Computed values

r²SCAN gives tetragonal SrAg₂ZrF₈ in I422 a calculated electronic band gap of 2.8 eV.

G0W0 with spin-orbit coupling predicts that Hg3O2Cl2 in P21/c has a calculated electronic band gap of 1.3 eV.

HSE06 gives triclinic BaBeAlI₇ in P1 a calculated electronic band gap of 4.0 eV.

DD-r2SCANH with spin-orbit coupling gives cubic pyrochlore Y₂Ge₂O₇ a calculated electronic band gap of 6.4 eV.

HSE06 with spin-orbit coupling predicts that monoclinic HgPdS₂ in P2₁/c has a calculated electronic band gap of 1.5 eV.

HSE06 gives cubic TiTe₃O₈ in Ia3̄ (nonmagnetic calculation) a calculated electronic band gap of 4.2 eV.

r2SCAN+rVV10 predicts that orthorhombic KPaO₃ in Pnma has a calculated electronic band gap of 3.4 eV.

r2SCAN+rVV10 gives rhombohedral Mg₂P₂Se₆ in R3̄ a calculated electronic band gap of 2.4 eV.

r²SCAN predicts that hexagonal Li₅AuN₂ in P6/mmm has a calculated electronic band gap of 0.5 eV.

DD-r2SCANH gives rhombohedral CaMgTi₂O₆ in R3̄ a calculated electronic band gap of 6.2 eV.

HSE06 predicts that LiAsTe2 in R-3m has a calculated electronic band gap of 1.2 eV.

HSE06+D3 gives monoclinic HfSe₂S in P2₁/m a calculated electronic band gap of 0.9 eV.